ZnAg2GeTe4 in I-4, No. 82 by HSE06 → HSE06 BTE lattice thermal conductivity κL in the best-conducting direction at room temperature 1.63 W m⁻¹ K⁻¹
In3O4 in Fd-3m, No. 227, (310) surface by r²SCAN → specific surface energy 0.62 J m⁻²